H/Si(110) at a coverage of one H on every top-layer Si atom, etch step (*Si)(*SiH)2SiH + HF(g) → (*SiH)2SiHF + *SiH (HF breaking the Si-Si back bond), simulation cell of 1.25 nm² by r2SCAN+rVV10 (remark: its k-points omit Γ, so the gap may be too wide) → highest occupied level of the slab (before the step, relative to vacuum) -5.31 eV, lowest unoccupied level of the slab (before the step, relative to vacuum) -3.23 eV